PBEsol on HSE06 geometries predicts that N incorporated on the O sublattice (NO) in rutile O2Sn (charge +1, spin 1, about Cs symmetry, nucleus: Sn with 6 O at 2.05 to 2.10 Å, 4.83 Å from the atom with the most spin) (remark: this charge is never the stable one; the isotropic part lacks core polarization) has an a_iso(¹¹⁹Sn) of 22.9 MHz and an A_dip(¹¹⁹Sn) (A∥ = A_iso + 2A_dip) of -0.58 MHz.